{"formula": "Y2HfN3", "sg": "P-3m1", "xc": "r2SCAN meta-GGA", "mean Bader basin volume (Y) [Å³]": 12.8, "mean Bader basin volume (Hf) [Å³]": 11.4, "mean Bader basin volume (N) [Å³]": 14.5}
{"formula": "Y4Fe3In16", "sg": "P4/mmm", "xc": "r2SCAN meta-GGA", "magnetic moment [μB per atom]": 0.00}
{"formula": "C6H12PN3S", "sg": "R3m", "xc": "r2SCAN with spin–orbit coupling", "valence spin splitting [meV]": 0.00, "conduction spin splitting [meV]": 0.00}
{"formula": "Zr6CoSi2", "sg": "P-62m", "xc": "r2SCAN meta-GGA", "nearest neighbours (Zr–Co) [Å]": 2.57, "nearest neighbours (Zr–Si) [Å]": 2.87}
{"formula": "ScCuB", "sg": "Cmcm", "xc": "r2SCAN meta-GGA", "volume [Å³ per atom]": 12.5}
{"formula": "VO2", "sg": "Imm2", "xc": "HSE06 hybrid DFT", "calculated least direct gap [eV]": 1.73}
{"formula": "La4Co3FeO12", "sg": "P-1", "xc": "r2SCAN+U", "energy above hull [meV/atom]": 0.0, "density [g/cm³]": 7.06}
{"formula": "Pu2C2Br", "sg": "C2/c", "xc": "r2SCAN meta-GGA", "nearest neighbours (C–C) [Å]": 1.37, "nearest neighbours (Pu–C) [Å]": 2.29, "nearest neighbours (Pu–Br) [Å]": 3.16}
{"formula": "MgHfNiIr", "sg": "F-43m", "xc": "r2SCAN meta-GGA", "interband ε2 (0.5 eV)": 64, "interband ε2 (0.75 eV)": 53, "interband ε2 (1 eV)": 32, "interband ε2 (1.25 eV)": 15, "interband ε2 (1.5 eV)": 12, "interband ε2 (2 eV)": 8.0}
{"formula": "La5Si3O13", "sg": "P63/m", "xc": "r2SCAN shifted to the HSE06 gap", "refractive index at long wavelengths": 2.42, "electronic permittivity": 5.84, "refractive index at 589 nm": 1.62, "birefringence at long wavelengths": 0.051, "birefringence at 589 nm": 0.009, "onset of direct absorption at 1 per μm [eV]": 0.85}
{"formula": "Sc6RuCu5", "sg": "Cmmm", "xc": "r2SCAN meta-GGA", "plasma frequency [eV]": 4.54, "rms Fermi velocity [×10⁵ m/s]": 4.32, "resistivity times mean free path [×10⁻¹⁶ Ω m²]": 10.9, "lowest plasma frequency [eV]": 4.24, "highest plasma frequency [eV]": 4.84, "resistivity times mean free path along best axis [×10⁻¹⁶ Ω m²]": 9.97}
{"formula": "Sr3Ge2P4", "sg": "P21/c", "xc": "r2SCAN+rVV10", "shear modulus [GPa]": 37.7, "Young's modulus [GPa]": 91.9, "Poisson ratio": 0.22, "density [g/cm³]": 3.90, "hydrostatic bulk modulus [GPa]": 54.5, "universal anisotropy index": 0.57}